First-principles data

ScV2O6 (Cm), start: HSE06 / spin-polarised G0W0@HSE06 / onset of empty d states above E_C in HSE06-based G0W0: 0.00 eV
FeGa2O4 (Imma), start: HSE06 / spin-polarised G0W0@HSE06 / onset of empty d states above E_C in HSE06-based G0W0: 2.95 eV
MgCoF6 (R-3), start: HSE06 / spin-polarised G0W0@HSE06 / onset of empty d states above E_C in HSE06-based G0W0: 0.00 eV